DFT results

| Crystal | Case | Functional | Remark | Result |
|---|---|---|---|---|
| uncovered (111) face of palladium | C atom (in C5MoO5; bonded to O, and to 3 Pd of the surface) of reacted Mo(CO)6 (split into C5MoO5 (on Pd) and CO (on Pd)), coverage 0.95 per nm² | r²SCAN ΔSCF on r²SCAN+rVV10 geometries | its lab check passed, but had no case like this; other products may be lower | binding energy of the C 1s photoemission line (zero at the Fermi level, calibrated using one measured line) 285.58 eV |
| α-cristobalite SiO2(101) slab bearing 4.9 single silanols (≡Si-OH) per square nanometer of surface | band of the O-H stretch of hydrogen-bonded OH bonded to Si (the higher in wavenumber of 2 such; one mode per cell) at the reacting site after the step O-H* + RuCpEt(CO)2 → O-Ru(C5H5)(CO)2* + C2H6, 1.6 nm² cell | r²SCAN+rVV10 | such values missed their lab check in r2SCAN+rVV10; the product may have lower forms; rough for a hydrogen-bonded group | 0→1 transition wavenumber (Morse oscillator estimate) 3418 cm⁻¹ |
| a-GaZnO (Ga:Zn = 2:1) | O atom (bonded to 3 Ga and 1 Zn; to 2 Ga and 1 Zn without the defect; 3.95 Å from the defect) at an O vacancy (charge +2; the missing O was bonded to 2 Ga and 1 Zn; nearest metals Ga at 2.0 Å, Ga at 2.3 Å, Zn at 2.5 Å, Ga at 3.1 Å and Ga at 3.4 Å) | r²SCAN | not checked against measurements; a learned potential made the glass; includes a lasting rearrangement of the glass; without the cell's charged background, about 0.2 eV higher per unit of positive charge; with the core hole its sign may differ | initial-state O 1s binding energy relative to the average for oxygen in the defect-free film 0.68 eV; initial-state oxygen 1s core-electron binding energy minus that of the same atom without the defect -0.20 eV |
| zincblende GaAs | Ga_As-Ga_As complex, charge +1, spin 1/2, about Cs symmetry, nucleus: Ga with 3 As at 2.45 to 2.54 Å and 1 Ga at 2.56 Å, 5.14 Å from the atom with the most spin | DD-PBE0 on HSE06 geometries | the ground state is unsure; the isotropic part lacks core polarization | isotropic hf interaction constant a of ⁶⁹Ga -21.3 MHz; dipolar hyperfine coupling T(⁶⁹Ga) (A∥ = A_iso + 2T) -1.76 MHz |